r²SCAN + spin-orbit coupling predicts that electrons as charge carriers in CuScW2O8 [#2] (remark: The undoped crystal's own electrons and holes change the coefficient by 10 μV/K or more up to 10¹⁹ per cm³ at 900 K, and the second set's often at heavier doping and lower temperature too. Those values hang on the gap, and on giving electrons and holes the same relaxation time. r2SCAN usually makes a gap too narrow. HSE06 gives these bands a gap of 2.08 eV) has a maximum PF/τ at 300 K of 14 ×10¹⁰ W/(m K² s), a maximum PF/τ at 600 K of 26 ×10¹⁰ W/(m K² s) and a maximum PF/τ at 900 K of 29 ×10¹⁰ W/(m K² s).

r2SCAN gives SrRu3O12 [#161] a calculated band gap of 0.00 eV.